Within r²SCAN0, ordered PbSnSeTe₀.₅S₀.₅ (space group Cm, #8) is found to have a calculated direct band gap of 1.468 eV.